Computed values

formula; case; functional; remark; log10 of the reverse rate constant in s⁻¹ at 250 °C; log10 of the reactive sticking coefficient at 250 °C
TiN(111), with a full layer of O in the places of the next N, and H on one O in three; reaction O-H* + MoO2(acac)2 → O-MoO2(acac)* + Hacac (MoO2(acac)2 = bis(acetylacetonato)dioxomolybdenum), 1.62 nm² cell, gas at 10 Pa; transition-state theory on rev-vdW-DF2//r2SCAN+rVV10; "this method missed its lab check on sticking probabilities; a structure isn't fully relaxed; other bonds change too; the path was followed in a higher electronic state"; 1.7; -9.2